First-principles data

Task: estimate the r2SCAN result for a (10-14)-oriented rhombohedral RbScC2O6 surface (R-3, #148).
Answer: surface energy σ 0.46 J/m²

Task: estimate the r2SCAN+rVV10 result for a (100)-oriented triclinic Nb2Sn2O7 surface (P1, #1) (remark: may be polar).
Answer: surface energy σ 0.57 J/m²

Q: What does r2SCAN give for a (001)-oriented monoclinic Au3Pt13Zr4 surface (C2/m, #12)?
A: The surface energy σ is 0.95 J/m².

Task: estimate the r2SCAN result for a (001)-oriented tetragonal ZnBeFe14 surface (P4/mmm, #123).
Answer: surface energy σ 1.73 J/m²

Q: What does r2SCAN+rVV10 give for the (010) surface of Li2H4TeO6 (C2/m) (remark: perhaps lowered by a distortion)?
A: The surface energy σ is 0.31 J/m².

Q: What does r2SCAN give for the (10-2) surface of Sr5O2(AsO4)2 (P21) (remark: perhaps lowered by a distortion)?
A: The surface energy σ is 0.60 J/m².

Task: estimate the r2SCAN result for the (111) surface of HfTa3Si2 (Fmm2).
Answer: surface energy σ 2.61 J/m²

Q: What does r2SCAN give for a (100)-oriented cubic iridium(III) sulfate surface (Ia-3d, #230) (remark: may be polar)?
A: The surface energy σ is 0.94 J/m².

Task: estimate the r2SCAN+rVV10 result for a (031)-oriented orthorhombic Cs2Te2 surface (Pbam, #55).
Answer: surface energy σ 0.29 J/m²

Task: estimate the r2SCAN result for a (100)-oriented monoclinic niobium oxide phosphate surface (remark: may be polar).
Answer: surface energy σ 2.22 J/m²

Task: estimate the r2SCAN result for a (0001)-oriented hexagonal NbAlO3 surface (P-62m, #189) (remark: may be polar).
Answer: surface energy σ 1.34 J/m²

Q: What does r2SCAN give for a (103)-oriented tetragonal ZnTa5 surface (P4/mmm, #123)?
A: The surface energy σ is 2.49 J/m².